Crystal; Space group; System; Method; Remark; Overall reaction energy per atom removed [eV]
fluorinated monoclinic HfO2(-111), with 18.3 F per nm²; -; reaction Hf* + 4 F* + CH3OH(g) → Hf vacancy + HfF3(OCH3)(g) + HF(g) at a top Hf atom (originally bonded to already come out onto the surface, 6.3 Å from its site, and has 6 F), in a rebuilt form of the surface, 1.31 nm² cell; rev-vdW-DF2//r2SCAN+rVV10; "r2SCAN+rVV10 missed its lab check on which materials etch; the surface has many rebuilt forms, and lower ones may exist; the surface is metastable, as it has a lower form"; 2.58
(0001) surface of LaF3; -; reaction La* + 3 F* + 2 Hacac(g) → La vacancy + LaF(acac)2(g) + 2 HF(g) at a top La atom (originally bonded to 9 F), 1.33 nm² cell; r2SCAN+rVV10; this method missed its lab check on which materials etch; 5.69
F-covered bixbyite Y2O3(111) with 3.1 F atoms per nm²; -; reaction Y* + 3 F* + 3 Sn(acac)2(g) → Y vacancy + Y(acac)3(g) + 3 SnF(acac)(g) at a top Y atom (originally bonded to 3 O and 3 F), 1.94 nm² cell; HSE06-D3(BJ)//r2SCAN+rVV10; r2SCAN+rVV10 missed its lab check on which materials etch; 6.41
InF3 in its bulk form; R-3c; etch reaction InF3(s) + 3 HBr(g) → InBr3(g) + 3 HF(g); r2SCAN+rVV10; -; 1.16
HfF4(100); -; reaction Hf* + 4 F* + Hacac(g) → Hf vacancy + HfF3(acac)(g) + HF(g) at a top Hf atom (originally bonded to 6 F), 1.52 nm² cell; HSE06-D3(BJ)//r2SCAN+rVV10; r2SCAN+rVV10 missed its lab check on which materials etch; 2.93
fivefold site on the (100) surface of ScF3; -; reaction Sc* + 3 F* + CH4(g) → Sc vacancy + ScF2(CH3)(g) + HF(g) at a top Sc atom (originally bonded to 5 F), 1.62 nm² cell; rev-vdW-DF2//r2SCAN+rVV10; "r2SCAN+rVV10 missed its lab check on which materials etch; the vacancy's form may be peculiar to r2SCAN+rVV10"; 7.66
β-phase ZrF4(-111); -; reaction Zr* + 4 F* + CH4(g) → Zr vacancy + ZrF3(CH3)(g) + HF(g) at a top Zr atom (originally bonded to 6 F), 1.80 nm² cell; r2SCAN+rVV10; this method missed its lab check on which materials etch; 5.13
(100) surface of HfF4; -; reaction Hf* + 4 F* + 4 CH3OH(g) → Hf vacancy + Hf(OCH3)4(g) + 4 HF(g) at a top Hf atom (originally bonded to 6 F), 1.52 nm² cell; HSE06-D3(BJ)//r2SCAN+rVV10; r2SCAN+rVV10 missed its lab check on which materials etch; 4.93
ZnCl2 in its bulk form; Pna21; etch reaction ZnCl2(s) + 2 C2H6(g) → Zn(C2H5)2(g) + 2 HCl(g); HSE06-D3(BJ)//r2SCAN+rVV10; only r2SCAN+rVV10 has a lab check's verdict; 4.94
ZnO in its bulk form; P63mc; etch reaction ZnO(s) + 2 CH3SH(g) → Zn(SCH3)2(g) + H2O(g); HSE06-D3(BJ)//r2SCAN+rVV10; only r2SCAN+rVV10 has a lab check's verdict; 0.90
ZnF2(110) with one added ZnF2 unit; -; reaction Zn* + 2 F* + Sn(acac)2(g) → ZnF(acac)(g) + SnF(acac)(g) at the added Zn atom (originally bonded to 5 F), 1.65 nm² cell; ωB97M-V//r2SCAN+rVV10; r2SCAN+rVV10 missed its lab check on which materials etch; 1.67
LiF in its bulk form; Fm-3m; etch reaction LiF(s) + NH3(g) → LiF(NH3)(g); HSE06-D3(BJ)//r2SCAN+rVV10; only r2SCAN+rVV10 has a lab check's verdict; 2.22
α-AlF3(01-12) at its fivefold site; -; reaction Al* + 3 F* + 2 HCOOH(g) → Al vacancy + AlF(HCOO)2(g) + 2 HF(g) at a top Al atom (originally bonded to 5 F), 1.92 nm² cell; ωB97M-V//r2SCAN+rVV10; r2SCAN+rVV10 missed its lab check on which materials etch; 5.25
amorphous HfOF2; -; reaction Hf* + 4 F* + 3 Hhfac(g) → Hf vacancy + HfF(hfac)3(g) + 3 HF(g) at a top Hf atom (originally bonded to 6 F), 1.39 nm² cell; RPBE//r2SCAN+rVV10; "r2SCAN+rVV10 missed its lab check on which materials etch; one site of one small amorphous model"; 1.59
amorphous AlOF; -; reaction Al* + 3 F* + 3 CH4(g) → Al vacancy + Al(CH3)3(g) + 3 HF(g) at a top Al atom (originally bonded to 4 F and 2 O), in a rebuilt form of the surface, 1.39 nm² cell; ωB97M-V//r2SCAN+rVV10; "r2SCAN+rVV10 missed its lab check on which materials etch; one site of one small amorphous model"; 11.18
fluorinated α-Al2O3(0001), with 15.3 F per nm²; -; reaction Al* + 3 F* + 2 Hdmae(g) → Al vacancy + AlF(dmae)2(g) + 2 HF(g) (dmae = 2-dimethylaminoethoxide) at a top Al atom (originally bonded to 3 O and 3 F), 1.37 nm² cell; rev-vdW-DF2//r2SCAN+rVV10; r2SCAN+rVV10 missed its lab check on which materials etch; 3.14
adatom-bearing Ir(111); -; reaction Ir* + 2 HCl(g) + 2 CO(g) → IrCl2(CO)2(g) + H2(g) at the added Ir atom (originally bonded to 3 Ir), 1.59 nm² cell; r2SCAN+rVV10; "not checked against measurements; a structure isn't fully relaxed"; -2.58
adsorbate-free CoO(100); -; reaction Co* + 2 HCOOH(g) → Co vacancy holding 2 H + Co(HCOO)2(g) at a top Co atom (originally bonded to 5 O), 1.42 nm² cell; r2SCAN+rVV10; "this method missed its lab check on which materials etch; a structure isn't fully relaxed"; 0.46
(10-14) surface of CoCl2; -; reaction Co* + 2 Cl* + 2 Hacac(g) → Co vacancy + Co(acac)2(g) + 2 HCl(g) at a top Co atom (originally bonded to 5 Cl), 1.49 nm² cell; r2SCAN+rVV10; "this method missed its lab check on which materials etch; another spin state is close in energy"; 2.27
SnF4 in its bulk form; I4/mmm; etch reaction SnF4(s) + 2 pyridine(g) → SnF4(py)2(g) (py = pyridine); HSE06-D3(BJ)//r2SCAN+rVV10; only r2SCAN+rVV10 has a lab check's verdict; -0.78
bulk Mo; Im-3m; etch reaction Mo(s) + 3 Hhfac(g) → Mo(hfac)3(g) + 1.5 H2(g); RPBE//r2SCAN+rVV10; only r2SCAN+rVV10 has a lab check's verdict; -0.42
MgCl2(10-14); -; reaction Mg* + 2 Cl* + NMe3(g) → Mg vacancy + MgCl2(NMe3)(g) at a top Mg atom (originally bonded to 5 Cl), 1.56 nm² cell; HSE06-D3(BJ)//r2SCAN+rVV10; not checked against measurements; 2.09
NiCl2 in its bulk form; R-3m; etch reaction NiCl2(s) + CH3COOH(g) → NiCl(CH3COO)(g) + HCl(g); RPBE//r2SCAN+rVV10; only r2SCAN+rVV10 has a lab check's verdict; 1.28
CdF2(111); -; reaction Cd* + 2 F* + Hhfac(g) → Cd vacancy + CdF(hfac)(g) + HF(g) at a top Cd atom (originally bonded to 7 F), 1.50 nm² cell; HSE06-D3(BJ)//r2SCAN+rVV10; r2SCAN+rVV10 missed its lab check on which materials etch; 3.76